Relaxed structures from a DFT study of As on Ga's site near the interface of Al2O3 on As-terminated GaAs(001)

They can include metastable forms and reference structures, such as a clean host or a free molecule. Learned potentials proposed many of the starting structures, and made any amorphous part.

A periodic cell (Al56As57Ga47H4O78), relaxed in r2SCAN:
242
Lattice="11.3358 0 0 0 11.3358 0 -0.0883 -0.3394 31.3893" pbc="T T T"
As 9.626 3.46 0.052
As 3.65 3.563 0.285
As 1.139 6.53 0.288
As 7.688 7.342 0.278
As 0.874 0.416 0.38
H 0.052 5.489 0.501
As 10.332 10.02 0.53
As 4.942 10.422 0.681
As 6.677 0.819 0.851
Ga 8.623 5.278 1.425
Ga 11.133 2.478 1.634
As 5.734 8.166 1.656
Ga 5.401 2.773 1.789
Ga 2.671 5.245 1.754
Ga 0.058 8.076 1.819
Ga 2.773 11.084 1.867
Ga 8.55 10.958 1.998
As 7.082 4.02 3.064
As 9.865 6.673 3.13
As 1.271 3.805 3.172
As 4.152 6.592 3.232
As 1.482 9.489 3.237
As 9.906 1.111 3.309
As 4.135 1.206 3.283
As 7.05 9.483 3.296
Ga 8.386 2.541 4.589
Ga 5.612 5.259 4.615
Ga 11.249 5.258 4.59
Ga 8.471 8.001 4.649
Ga -0.003 10.93 4.631
Ga 5.542 10.997 4.622
Ga 2.686 2.52 4.705
Ga 2.814 8.02 4.672
As 7.015 1.057 6.006
As 1.334 6.654 6.048
As 4.182 9.533 6.046
As 9.87 9.51 6.009
As 1.345 1.023 6.091
As 4.19 3.879 6.072
As 9.822 3.893 6.05
As 7.001 6.674 6.071
Ga 11.269 8.092 7.448
Ga 8.453 10.961 7.421
Ga 5.587 2.44 7.463
Ga 11.242 2.452 7.465
Ga 2.777 5.293 7.489
Ga 8.424 5.282 7.495
Ga 5.618 8.146 7.468
Ga 2.775 10.944 7.494
As 4.2 1.032 8.896
As 9.844 1.03 8.883
As 1.346 3.858 8.882
As 7.003 3.855 8.886
As 4.193 6.734 8.885
As 9.852 6.708 8.884
As 1.343 9.506 8.873
As 7.045 9.556 8.872
Ga 2.777 2.454 10.306
Ga 8.428 2.454 10.305
Ga 5.615 5.314 10.291
Ga 11.262 5.281 10.293
Ga 2.769 8.126 10.317
Ga 8.447 8.125 10.302
Ga 11.265 10.921 10.286
Ga 5.641 10.98 10.306
As 1.357 0.999 11.679
As 4.2 3.913 11.7
As 9.807 3.911 11.713
As 1.353 6.677 11.716
As 7.047 6.704 11.732
As 9.84 9.531 11.737
As 4.204 9.571 11.694
As 7.058 1.04 11.755
Ga 11.224 2.421 13.012
Ga 5.661 2.543 13.104
Ga 11.236 8.059 13.115
Ga 5.649 8.184 13.083
Ga 2.807 10.977 13.142
Ga 2.776 5.286 13.163
Ga 8.42 5.302 13.241
Ga 8.467 10.954 13.215
As 1.332 3.743 14.433
As 9.928 1.067 14.545
As 4.235 1.164 14.481
As 4.261 6.784 14.509
As 1.357 9.466 14.465
As 7.01 9.515 14.613
As 7.009 3.866 14.687
As 9.881 6.701 14.665
Ga 11.208 5.013 15.906
Ga 2.806 8.155 15.929
Ga 0.09 10.954 15.904
Ga 5.639 11.111 15.903
Ga 2.776 2.473 15.986
Ga 5.465 5.287 16.031
Ga 8.514 2.413 16.083
Ga 8.517 8.202 16.119
As 1.897 6.04 17.02
As 9.559 10.123 17.143
As 3.685 10.181 17.159
As 1.833 0.593 17.396
As 3.678 4.316 17.442
As 7.025 1.001 17.542
As 10.106 3.572 17.505
As 7.036 6.674 17.503
H 5.927 2.087 17.719
H 1.405 6.262 18.439
Al 8.701 5.213 18.588
Al 10.052 9.845 19.41
Al 4.255 10.269 19.502
O 9.75 6.121 19.678
Al 6.412 7.402 19.721
O 10.921 8.336 19.955
O 5.088 8.744 20.019
O 5.317 0.298 20.093
O 8.426 10.146 20.121
O 8.194 4.356 20.158
O 2.257 7.507 20.226
O 2.59 10.322 20.18
Al 7.28 0.139 20.276
O 2.739 1.998 20.255
Al 1.491 0.581 20.401
O 5.491 3.259 20.417
O 5.145 6.267 20.449
Al 1.21 9.083 20.391
O 0.075 10.662 20.408
O 8.267 1.616 20.554
Al 4.454 1.807 20.569
O 0.272 1.974 20.6
O 0.371 4.643 20.613
Al 3.961 7.564 20.704
Al 7.256 3.082 20.813
O 2.859 4.694 20.799
Al 1.564 5.924 20.77
O 7.766 7.757 20.785
Al 1.549 3.279 20.929
Al 9.904 4.769 20.915
Al 9.613 7.43 20.909
Al 4.608 4.709 21.13
Al 9.997 1.674 21.278
Al 7.894 9.255 21.851
O 9.712 3.283 22.062
O 9.627 8.916 22.143
O 7.221 10.937 22.112
O 9.762 6.069 22.164
O 1.084 9.066 22.168
O 1.788 0.631 22.277
O 4.412 1.719 22.341
O 3.787 7.73 22.439
Al 10.954 10.139 22.38
O 10.16 0.419 22.492
O 1.349 6.381 22.495
O 7.026 2.928 22.591
O 4.865 4.549 22.847
O 1.503 3.458 22.877
O 4.165 10.259 22.946
Al 3.422 0.405 23.014
Al 2.093 7.923 23.017
O 6.704 8.539 23.157
Al 4.962 8.824 23.262
Al 5.465 2.624 23.443
Al 8.588 3.081 23.415
Al 1.364 1.814 23.561
Al 7.532 0.242 23.743
Al 1.339 5.073 23.69
Al 9.565 5.953 23.889
O 8.656 1.567 24.229
O 11.231 10.352 24.184
O 6.031 0.96 24.354
O 8.522 4.53 24.367
O 8.781 7.409 24.45
Al 10.068 0.429 24.526
O 2.761 1.149 24.491
O -0.015 1.824 24.601
Al 4.628 5.081 24.582
O 11.13 5.387 24.639
O 2.783 5.627 24.581
O 8.681 10.432 24.551
O 2.086 8.495 24.674
Al 6.765 7.686 24.809
O 4.981 3.346 24.947
O 4.951 8.257 24.934
O 6.315 5.955 25.013
Al 9.147 8.907 25.329
Al 0.807 9.539 25.393
Al 7.532 4.921 25.836
Al 3.514 9.025 25.808
O 4.279 10.618 25.946
Al 5.637 0.393 25.991
Al 2.882 0.569 26.181
O 7.595 8.543 26.249
O 10.759 8.766 26.284
Al 0.006 2.009 26.38
Al 2.759 6.06 26.372
O 1.94 10.367 26.39
O 10.333 0.535 26.497
O 4.177 5.068 26.481
Al 10.854 5.142 26.47
O 9.028 5.65 26.608
Al 4.759 3.416 26.725
O 4.483 1.545 26.827
O 1.731 1.895 26.816
O 7.031 0.093 26.903
O 10.645 3.491 26.957
O 6.585 3.869 26.961
O 1.164 5.639 26.962
O 3.202 7.706 26.974
Al 7.736 8.423 27.972
Al 11.148 8.704 28.104
Al 10.362 0.333 28.268
O 3.801 3.183 28.427
Al 8.87 5.686 28.39
O 7.445 6.757 28.474
Al 6.977 0.165 28.619
Al 1.741 2.378 28.565
O 9.431 8.622 28.597
Al 4.473 1.424 28.735
O 11.225 1.794 28.727
Al 6.847 3.601 28.732
O 10.582 5.534 28.681
O 1.072 7.642 28.69
O 0.23 10.361 28.66
Al 2.995 7.73 28.771
O 5.178 -0.213 28.943
O 8.521 4.044 28.87
Al 1.078 5.759 28.906
O 6.268 1.959 28.968
O 8.831 0.027 29.098
O 2.69 0.914 29.061
Al 10.564 3.56 29.07
O 1.09 3.915 29.147
O 2.942 5.92 29.08
O 7.128 9.554 29.208
O 4.879 7.813 29.326
O 5.702 4.887 29.414
O 2.984 9.454 29.372
Al 3.939 4.516 29.645
Al 1.787 10.767 29.561
Al 6.155 6.596 29.745
Al 4.806 9.587 29.722
Al 8.821 9.739 29.943
H 7.029 0.743 30.817

A periodic cell (Al56As57Ga47H4O78, charge +2), relaxed in r2SCAN:
242
Lattice="11.3358 0 0 0 11.3358 0 -0.0883 -0.3394 31.3893" pbc="T T T"
As 10.116 3.999 0.222
As 3.686 3.549 0.29
As 1.148 6.535 0.302
As 0.848 0.389 0.392
H 11.296 5.243 0.419
As 6.797 0.778 0.456
As 7.405 7.253 0.468
As 4.72 10.796 0.46
As 10.28 10.036 0.587
Ga 8.496 5.34 1.641
Ga 11.238 2.441 1.735
Ga 5.518 2.587 1.666
Ga 2.717 5.244 1.703
Ga 0.015 8.07 1.794
As 5.62 8.202 1.811
Ga 8.394 11.019 1.967
Ga 2.687 11.074 2.01
As 7.059 3.911 3.078
As 1.338 3.849 3.222
As 4.234 6.64 3.195
As 9.857 6.715 3.198
As 9.86 1.105 3.292
As 4.154 1.215 3.287
As 1.429 9.442 3.279
As 7.038 9.497 3.363
Ga 8.425 2.548 4.631
Ga 5.682 5.261 4.609
Ga 11.263 5.28 4.616
Ga 5.549 11.026 4.644
Ga 11.315 10.953 4.638
Ga 2.742 2.539 4.73
Ga 2.855 8.07 4.688
Ga 8.483 8.063 4.715
As 7.035 1.075 6.024
As 1.385 6.665 6.04
As 1.361 1.042 6.076
As 4.225 3.925 6.072
As 9.849 3.911 6.07
As 7.025 6.685 6.085
As 4.202 9.564 6.071
As 9.889 9.551 6.052
Ga -0.021 8.119 7.449
Ga 5.62 2.477 7.468
Ga 11.267 2.464 7.473
Ga 2.802 5.31 7.508
Ga 8.448 5.297 7.514
Ga 5.627 8.153 7.481
Ga 2.777 10.971 7.502
Ga 8.46 10.987 7.454
As 4.218 1.063 8.881
As 9.864 1.053 8.889
As 1.369 3.871 8.881
As 7.027 3.878 8.897
As 4.208 6.75 8.896
As 9.886 6.729 8.874
As 1.366 9.529 8.882
As 7.056 9.566 8.874
Ga 2.798 2.474 10.308
Ga 8.447 2.469 10.312
Ga 5.629 5.33 10.3
Ga 11.282 5.295 10.295
Ga 2.786 8.148 10.327
Ga 8.468 8.138 10.294
Ga 11.278 10.941 10.289
Ga 5.652 11.002 10.296
As 1.379 1.014 11.669
As 7.068 1.056 11.746
As 4.215 3.928 11.698
As 9.827 3.92 11.713
As 1.371 6.692 11.711
As 7.069 6.718 11.72
As 9.852 9.546 11.725
As 4.227 9.591 11.685
Ga 11.25 2.43 13.011
Ga 5.676 2.558 13.101
Ga 11.241 8.077 13.104
Ga 5.665 8.192 13.072
Ga 2.832 10.999 13.129
Ga 2.789 5.303 13.161
Ga 8.426 5.309 13.231
Ga 8.475 10.961 13.198
As 1.341 3.764 14.424
As 1.383 9.479 14.428
As 9.919 1.079 14.531
As 4.241 1.189 14.47
As 4.271 6.803 14.493
As 9.889 6.709 14.639
As 7.005 9.546 14.597
As 7.017 3.883 14.677
Ga 0.146 11.013 15.85
Ga 11.211 5.032 15.9
Ga 2.817 8.178 15.918
Ga 5.635 11.137 15.896
Ga 2.785 2.502 15.978
Ga 5.465 5.304 16.02
Ga 8.525 2.437 16.071
Ga 8.466 8.175 16.075
As 1.899 6.068 17
As 9.78 9.909 17.105
As 3.69 10.201 17.147
As 1.844 0.62 17.381
As 3.676 4.346 17.433
As 7.071 0.982 17.51
As 10.119 3.582 17.491
As 7.026 6.679 17.496
H 6.016 2.083 17.733
H 1.409 6.307 18.413
Al 8.697 5.214 18.574
Al 10.043 9.856 19.434
Al 4.248 10.273 19.499
O 9.733 6.127 19.665
Al 6.393 7.409 19.719
O 10.906 8.341 19.96
O 5.072 8.746 20.012
O 5.324 0.303 20.078
O 8.186 4.347 20.132
O 8.415 10.152 20.093
O 2.73 1.996 20.245
O 2.243 7.513 20.217
O 2.579 10.331 20.165
Al 7.269 0.13 20.303
Al 1.482 0.584 20.409
O 5.477 3.26 20.402
O 5.13 6.27 20.437
Al 1.201 9.088 20.386
O 0.067 10.67 20.394
O 8.249 1.611 20.549
Al 4.445 1.806 20.564
O 0.26 1.974 20.594
O 0.354 4.647 20.596
Al 3.946 7.565 20.704
Al 7.242 3.082 20.802
O 2.841 4.7 20.78
Al 1.547 5.93 20.758
O 7.746 7.762 20.782
Al 1.535 3.285 20.911
Al 9.888 4.769 20.902
Al 9.595 7.431 20.898
Al 4.591 4.71 21.114
Al 9.985 1.671 21.274
Al 7.872 9.234 21.875
O 9.696 3.282 22.05
O 9.734 6.07 22.148
O 9.609 8.913 22.141
O 7.213 10.921 22.116
O 1.075 9.075 22.163
O 1.779 0.627 22.27
O 4.405 1.709 22.334
O 3.77 7.724 22.44
Al 10.939 10.129 22.388
O 10.148 0.41 22.487
O 1.323 6.388 22.481
O 7.01 2.926 22.58
O 4.842 4.547 22.832
O 1.487 3.46 22.858
O 4.15 10.251 22.94
Al 3.411 0.399 23.011
Al 2.074 7.924 23.014
O 6.685 8.53 23.176
Al 4.941 8.817 23.27
Al 5.455 2.614 23.437
Al 8.572 3.076 23.402
Al 1.353 1.818 23.541
Al 1.316 5.074 23.663
Al 7.512 0.235 23.75
Al 9.531 5.961 23.866
O 8.641 1.561 24.217
O 11.206 10.341 24.192
O 6.016 0.954 24.363
O 8.502 4.529 24.353
Al 10.049 0.423 24.513
O 2.745 1.156 24.48
O 8.759 7.407 24.469
O -0.034 1.828 24.574
Al 4.605 5.08 24.558
O 11.1 5.39 24.615
O 2.758 5.625 24.561
O 8.653 10.424 24.567
O 2.058 8.484 24.677
Al 6.735 7.685 24.832
O 4.987 3.356 24.937
O 4.926 8.256 24.947
O 6.284 5.952 25.011
Al 9.116 8.903 25.358
Al 0.782 9.529 25.402
Al 7.498 4.907 25.808
Al 3.487 9.033 25.812
O 4.268 10.623 25.94
Al 5.637 0.391 26.011
Al 2.87 0.567 26.161
Al -0.003 2.01 26.34
Al 2.729 6.068 26.339
O 7.577 8.51 26.3
O 10.73 8.768 26.311
Al 10.824 5.156 26.422
O 1.928 10.363 26.385
O 10.324 0.547 26.485
O 4.136 5.061 26.473
O 8.983 5.621 26.618
Al 4.734 3.417 26.705
O 4.459 1.559 26.81
O 1.707 1.892 26.801
O 7.035 0.139 26.939
O 10.638 3.5 26.939
O 1.127 5.657 26.94
O 6.57 3.871 26.962
O 3.169 7.701 26.973
Al 7.73 8.408 28.03
Al 11.113 8.715 28.128
Al 10.341 0.348 28.25
O 3.726 3.171 28.418
Al 8.839 5.631 28.39
Al 1.763 2.401 28.537
O 7.48 6.748 28.612
Al 6.942 0.206 28.668
Al 4.438 1.408 28.705
O 11.184 1.813 28.741
Al 6.823 3.583 28.719
O 10.55 5.52 28.679
O 1.032 7.636 28.707
O 9.408 8.669 28.656
O 0.208 10.378 28.662
O 5.139 -0.235 28.824
Al 2.962 7.721 28.766
Al 10.567 3.561 28.922
O 8.524 3.976 28.913
Al 1.05 5.76 28.864
O 2.656 0.911 29.043
O 6.205 1.969 28.986
O 8.814 0.077 29.099
O 1.068 3.924 29.109
O 2.905 5.916 29.097
O 7.089 9.545 29.246
O 4.863 7.793 29.308
O 2.967 9.446 29.337
O 5.67 4.864 29.389
Al 1.776 10.759 29.525
Al 3.903 4.498 29.633
Al 4.821 9.571 29.628
Al 6.093 6.562 29.775
Al 8.778 9.834 29.966
H 3.988 0.374 31.2

A periodic cell (Al56As57Ga47H4O78, charge +1, net moment 1 μB), relaxed in r2SCAN:
242
Lattice="11.3358 0 0 0 11.3358 0 -0.0883 -0.3394 31.3893" pbc="T T T"
As 9.6 3.48 0.06
As 3.642 3.542 0.27
As 1.121 6.508 0.281
As 0.866 0.394 0.379
H 0.025 5.472 0.49
As 7.341 7.292 0.496
As 10.32 10.015 0.557
As 4.837 10.11 0.765
As 6.604 0.559 0.957
As 4.983 7.621 1.055
Ga 8.499 5.214 1.484
Ga 11.127 2.509 1.645
Ga 2.629 5.204 1.738
Ga 5.349 2.642 1.76
Ga 0.017 8.031 1.813
Ga 2.7 10.993 1.924
Ga 8.603 10.92 2.108
As 7.04 3.9 3.053
As 9.81 6.647 3.124
As 1.267 3.798 3.191
As 4.149 6.63 3.164
As 4.09 1.141 3.287
As 9.939 1.151 3.325
As 1.39 9.457 3.27
As 7.134 9.54 3.433
Ga 8.401 2.527 4.624
Ga 5.678 5.272 4.57
Ga 11.235 5.266 4.582
Ga 2.68 2.505 4.708
Ga 8.491 7.993 4.694
Ga 2.808 8.089 4.677
Ga 5.567 11.008 4.652
Ga 11.312 10.952 4.669
As 7.023 1.075 6.041
As 4.189 3.92 6.016
As 1.359 6.65 6.02
As 9.877 9.523 6.045
As 1.351 1.026 6.111
As 9.832 3.901 6.06
As 7.016 6.661 6.083
As 4.198 9.547 6.058
Ga 5.591 2.492 7.453
Ga 11.244 2.455 7.48
Ga 2.781 5.293 7.486
Ga 8.437 5.278 7.516
Ga 5.617 8.133 7.476
Ga 11.307 8.098 7.45
Ga 2.785 10.953 7.512
Ga 8.446 10.96 7.453
As 9.845 1.034 8.892
As 4.212 1.062 8.881
As 1.353 3.863 8.879
As 7.01 3.866 8.899
As 4.191 6.729 8.887
As 9.874 6.717 8.875
As 1.358 9.515 8.882
As 7.038 9.548 8.878
Ga 2.782 2.462 10.31
Ga 8.429 2.454 10.317
Ga 5.617 5.321 10.304
Ga 11.271 5.287 10.297
Ga 2.775 8.126 10.328
Ga 8.46 8.127 10.303
Ga 11.268 10.924 10.295
Ga 5.642 10.995 10.302
As 1.363 1.005 11.675
As 4.203 3.917 11.702
As 9.811 3.917 11.71
As 1.357 6.679 11.719
As 7.057 6.711 11.729
As 9.843 9.534 11.737
As 4.208 9.583 11.687
As 7.059 1.041 11.757
Ga 11.227 2.425 13.01
Ga 5.663 2.545 13.107
Ga 11.238 8.061 13.118
Ga 5.655 8.193 13.078
Ga 2.807 10.981 13.143
Ga 2.779 5.289 13.168
Ga 8.423 5.305 13.244
Ga 8.469 10.955 13.218
As 1.333 3.745 14.429
As 9.93 1.07 14.539
As 4.235 1.168 14.478
As 4.266 6.791 14.499
As 1.358 9.469 14.46
As 7.013 9.518 14.611
As 7.012 3.868 14.682
As 9.883 6.704 14.664
Ga 11.208 5.014 15.904
Ga 2.809 8.159 15.924
Ga 0.091 10.956 15.901
Ga 5.64 11.114 15.899
Ga 2.776 2.475 15.985
Ga 5.468 5.292 16.024
Ga 8.516 2.413 16.079
Ga 8.517 8.203 16.119
As 1.897 6.044 17.01
As 9.555 10.129 17.135
As 3.686 10.182 17.15
As 1.832 0.595 17.39
As 3.679 4.322 17.433
As 7.024 1.005 17.535
As 10.109 3.57 17.498
As 7.035 6.674 17.495
H 5.926 2.092 17.709
H 1.408 6.272 18.427
Al 8.697 5.209 18.578
Al 10.046 9.845 19.402
Al 4.252 10.263 19.494
O 9.744 6.118 19.668
Al 6.408 7.397 19.715
O 10.915 8.335 19.947
O 5.084 8.738 20.013
O 5.316 0.29 20.088
O 8.19 4.349 20.147
O 8.421 10.142 20.118
O 2.737 1.994 20.249
O 2.253 7.505 20.218
O 2.587 10.32 20.172
Al 7.274 0.132 20.277
Al 1.489 0.577 20.393
O 5.485 3.252 20.412
O 5.143 6.261 20.444
Al 1.205 9.081 20.381
O 0.07 10.66 20.402
O 8.26 1.609 20.551
Al 4.45 1.798 20.564
O 0.269 1.969 20.595
O 0.366 4.64 20.603
Al 3.958 7.556 20.697
Al 7.25 3.076 20.805
O 2.854 4.693 20.789
Al 1.558 5.923 20.757
O 7.76 7.752 20.78
Al 1.545 3.277 20.914
Al 9.898 4.764 20.904
Al 9.607 7.427 20.898
Al 4.602 4.703 21.122
Al 9.992 1.669 21.268
Al 7.889 9.246 21.849
O 9.707 3.278 22.053
O 9.622 8.909 22.142
O 7.213 10.926 22.113
O 9.753 6.065 22.152
O 1.08 9.066 22.159
O 1.787 0.622 22.269
O 4.411 1.703 22.338
O 3.785 7.722 22.433
Al 10.949 10.133 22.369
O 10.151 0.413 22.487
O 1.343 6.381 22.483
O 7.019 2.92 22.585
O 4.855 4.535 22.842
O 1.502 3.454 22.863
Al 3.416 0.393 23.011
Al 2.09 7.923 23.003
O 4.156 10.245 22.972
O 6.705 8.528 23.163
Al 4.963 8.81 23.258
Al 5.457 2.618 23.435
Al 8.582 3.073 23.403
Al 1.364 1.811 23.543
Al 7.524 0.234 23.741
Al 1.331 5.068 23.667
Al 9.552 5.951 23.872
O 8.648 1.561 24.224
O 11.223 10.35 24.176
O 6.026 0.948 24.364
O 8.518 4.522 24.36
Al 10.063 0.426 24.506
O 2.753 1.143 24.488
O 8.77 7.399 24.458
O -0.02 1.828 24.577
Al 4.617 5.069 24.574
O 11.12 5.379 24.62
O 2.771 5.615 24.571
O 8.67 10.428 24.562
O 2.081 8.495 24.662
Al 6.762 7.674 24.817
O 4.972 3.334 24.944
O 4.951 8.246 24.935
O 6.304 5.941 25.016
Al 9.134 8.9 25.336
Al 0.8 9.536 25.381
Al 7.522 4.901 25.822
Al 3.511 9.01 25.791
Al 5.626 0.377 25.995
O 4.262 10.607 25.962
Al 2.867 0.558 26.175
Al 0.01 2.019 26.345
O 7.596 8.517 26.279
O 10.751 8.765 26.281
Al 10.846 5.132 26.435
Al 2.739 6.05 26.353
O 1.915 10.368 26.394
O 10.333 0.555 26.49
O 4.155 5.055 26.479
O 9.017 5.632 26.608
Al 4.745 3.405 26.718
O 4.476 1.533 26.84
O 1.723 1.891 26.817
O 6.995 0.063 26.939
O 10.652 3.49 26.959
O 6.575 3.855 26.958
O 1.141 5.642 26.956
O 3.175 7.696 26.953
Al 7.743 8.433 28.008
Al 11.148 8.715 28.09
Al 10.365 0.365 28.252
O 3.784 3.176 28.429
Al 8.87 5.658 28.382
Al 1.737 2.381 28.563
O 7.499 6.772 28.571
O 9.442 8.659 28.619
Al 6.961 0.178 28.651
Al 4.46 1.422 28.743
Al 6.837 3.589 28.726
O 10.57 5.526 28.716
O 1.061 7.645 28.685
Al 2.984 7.729 28.743
O 0.213 10.375 28.66
O 11.228 1.805 28.76
O 8.512 4.023 28.871
Al 1.066 5.762 28.891
O 5.164 -0.208 29.031
O 6.258 1.953 28.995
O 8.834 0.09 29.096
O 2.677 0.912 29.072
Al 10.569 3.563 29.064
O 1.094 3.923 29.148
O 2.932 5.928 29.079
O 4.903 7.833 29.217
O 7.159 9.575 29.252
O 5.689 4.884 29.392
O 2.969 9.446 29.373
Al 1.771 10.762 29.543
Al 3.925 4.52 29.631
Al 6.122 6.591 29.734
Al 4.779 9.564 29.724
Al 8.86 9.823 29.92
H 6.869 0.368 30.881

A periodic cell (Al56As57Ga47H4O78, charge +1, net moment 1 μB), relaxed in r2SCAN:
242
Lattice="11.3358 0 0 0 11.3358 0 -0.0883 -0.3394 31.3893" pbc="T T T"
As 10.072 3.872 0.169
As 3.63 3.528 0.257
As 1.1 6.533 0.268
As 0.841 0.394 0.382
H 11.329 5.37 0.413
As 7.496 7.317 0.361
As 10.305 10.011 0.544
As 4.916 10.08 0.819
As 6.504 0.598 0.874
Ga 8.54 5.331 1.542
Ga 11.256 2.421 1.715
Ga 2.654 5.225 1.668
Ga 5.357 2.658 1.768
Ga 0.035 8.059 1.84
Ga 2.823 11.003 1.786
Ga 8.515 10.951 1.994
As 6.46 7.373 2.551
As 7.041 3.934 3.042
As 4.13 6.668 3.126
As 1.322 3.841 3.218
As 9.844 6.714 3.198
As 1.458 9.516 3.213
As 9.878 1.126 3.295
As 4.078 1.171 3.285
As 7.105 9.562 3.443
Ga 8.393 2.55 4.615
Ga 5.596 5.266 4.584
Ga 11.253 5.282 4.613
Ga 0.006 10.961 4.621
Ga 2.71 2.522 4.738
Ga 2.81 8.115 4.657
Ga 5.519 11.048 4.667
Ga 8.536 8.099 4.794
As 7.032 1.074 6.033
As 1.386 6.671 6.03
As 1.345 1.039 6.098
As 4.204 3.897 6.081
As 9.831 3.908 6.059
As 7.008 6.676 6.069
As 4.194 9.551 6.07
As 9.959 9.572 6.095
Ga 5.617 2.474 7.483
Ga 11.248 2.465 7.482
Ga 2.794 5.306 7.506
Ga 8.431 5.296 7.51
Ga 0.007 8.113 7.481
Ga 5.629 8.138 7.483
Ga 2.779 10.964 7.51
Ga 8.471 10.984 7.466
As 4.214 1.057 8.891
As 9.857 1.056 8.91
As 1.355 3.873 8.884
As 7.023 3.876 8.909
As 4.203 6.744 8.902
As 9.879 6.727 8.873
As 1.382 9.527 8.91
As 7.052 9.563 8.877
Ga 2.789 2.47 10.313
Ga 8.44 2.472 10.333
Ga 5.627 5.329 10.311
Ga 11.273 5.297 10.3
Ga 2.793 8.139 10.35
Ga 8.467 8.137 10.303
Ga 11.276 10.935 10.307
Ga 5.65 10.997 10.309
As 1.372 1.016 11.684
As 4.209 3.925 11.706
As 9.821 3.931 11.724
As 1.362 6.688 11.723
As 7.066 6.72 11.734
As 9.848 9.542 11.742
As 4.224 9.59 11.705
As 7.064 1.051 11.761
Ga 11.235 2.434 13.019
Ga 5.667 2.553 13.112
Ga 11.242 8.068 13.122
Ga 5.667 8.198 13.089
Ga 2.782 5.295 13.171
Ga 2.816 10.991 13.151
Ga 8.472 10.963 13.222
Ga 8.429 5.316 13.253
As 1.34 3.753 14.438
As 9.934 1.078 14.543
As 4.241 1.177 14.487
As 4.269 6.796 14.503
As 1.363 9.477 14.463
As 7.019 9.526 14.619
As 7.016 3.876 14.687
As 9.889 6.713 14.672
Ga 11.212 5.02 15.91
Ga 2.812 8.164 15.926
Ga 0.095 10.963 15.903
Ga 5.644 11.12 15.905
Ga 2.781 2.483 15.994
Ga 5.469 5.298 16.027
Ga 8.519 2.419 16.083
Ga 8.521 8.212 16.124
As 1.901 6.05 17.015
As 9.558 10.139 17.137
As 3.687 10.187 17.152
As 1.834 0.6 17.394
As 3.684 4.329 17.441
As 7.025 1.012 17.541
As 10.11 3.576 17.504
As 7.032 6.684 17.494
H 5.927 2.098 17.716
H 1.411 6.277 18.433
Al 8.69 5.215 18.573
Al 10.042 9.849 19.401
Al 4.246 10.265 19.494
O 9.736 6.124 19.664
Al 6.402 7.4 19.715
O 10.911 8.338 19.947
O 5.078 8.741 20.015
O 5.309 0.294 20.085
O 8.181 4.353 20.142
O 8.417 10.144 20.116
O 2.729 2 20.247
O 2.247 7.51 20.22
O 2.581 10.323 20.171
Al 7.27 0.136 20.267
Al 1.481 0.582 20.384
O 5.477 3.254 20.408
O 5.136 6.263 20.444
Al 1.201 9.085 20.381
O 0.063 10.664 20.403
O 8.254 1.613 20.548
Al 4.443 1.801 20.559
O 0.261 1.974 20.59
O 0.357 4.644 20.6
Al 3.952 7.558 20.698
Al 7.243 3.079 20.798
O 2.844 4.698 20.787
Al 1.549 5.928 20.753
O 7.753 7.755 20.781
Al 1.536 3.282 20.91
Al 9.889 4.768 20.896
Al 9.599 7.432 20.894
Al 4.592 4.704 21.116
Al 9.985 1.673 21.264
Al 7.882 9.25 21.846
O 9.699 3.283 22.05
O 9.742 6.068 22.146
O 9.615 8.912 22.142
O 7.204 10.93 22.107
O 1.075 9.069 22.159
O 1.776 0.627 22.263
O 4.402 1.704 22.333
O 3.778 7.72 22.435
Al 10.943 10.138 22.363
O 10.142 0.418 22.483
O 1.331 6.384 22.481
O 7.01 2.923 22.579
O 4.842 4.532 22.837
O 1.49 3.459 22.861
Al 3.405 0.396 23.003
Al 2.082 7.925 23.001
O 4.141 10.246 22.966
O 6.694 8.533 23.163
Al 4.952 8.814 23.257
Al 5.449 2.619 23.429
Al 8.572 3.075 23.397
Al 1.353 1.814 23.537
Al 7.513 0.236 23.735
Al 1.317 5.072 23.664
Al 9.535 5.952 23.861
O 8.637 1.563 24.219
O 11.218 10.357 24.171
O 6.017 0.95 24.36
O 8.503 4.523 24.357
Al 10.052 0.428 24.497
O 2.743 1.147 24.48
O 8.755 7.396 24.458
O -0.031 1.833 24.574
Al 4.603 5.068 24.566
O 11.1 5.387 24.617
O 2.761 5.618 24.566
O 8.66 10.428 24.556
O 2.071 8.488 24.664
Al 6.746 7.676 24.814
O 4.975 3.338 24.942
O 4.938 8.248 24.934
O 6.285 5.943 25.01
Al 9.119 8.9 25.331
Al 0.79 9.536 25.373
Al 7.5 4.901 25.813
Al 3.5 9.014 25.794
O 4.253 10.611 25.948
Al 5.62 0.377 25.991
Al 2.86 0.556 26.164
Al 0 2.013 26.341
Al 2.732 6.058 26.347
O 7.582 8.512 26.277
O 10.739 8.765 26.269
Al 10.821 5.155 26.429
O 1.907 10.366 26.387
O 10.315 0.555 26.481
O 4.139 5.05 26.477
O 8.98 5.622 26.62
Al 4.733 3.401 26.712
O 4.467 1.533 26.833
O 1.713 1.892 26.803
O 6.99 0.069 26.936
O 10.635 3.498 26.942
O 1.128 5.651 26.937
O 6.566 3.859 26.965
O 3.174 7.699 26.962
Al 7.731 8.418 28.005
Al 11.135 8.715 28.078
Al 10.34 0.361 28.243
O 3.75 3.165 28.419
Al 8.833 5.648 28.396
Al 1.762 2.394 28.541
O 7.455 6.762 28.582
O 9.435 8.632 28.605
O 0.189 10.377 28.649
Al 6.936 0.129 28.652
Al 4.449 1.399 28.737
O 11.202 1.814 28.729
Al 6.819 3.582 28.727
O 10.551 5.521 28.672
O 1.041 7.639 28.673
Al 2.964 7.736 28.754
Al 10.577 3.567 28.934
O 8.511 3.997 28.914
Al 1.053 5.768 28.866
O 5.136 -0.24 28.997
O 6.233 1.947 28.994
O 8.825 0.086 29.108
O 2.66 0.911 29.063
O 1.082 3.927 29.101
O 2.912 5.924 29.081
O 7.169 9.573 29.233
O 4.832 7.838 29.308
O 5.666 4.881 29.396
O 2.904 9.45 29.388
Al 1.734 10.781 29.549
Al 3.901 4.506 29.623
Al 6.065 6.601 29.753
Al 4.687 9.597 29.821
Al 8.857 9.798 29.913
H 6.843 0.504 30.827
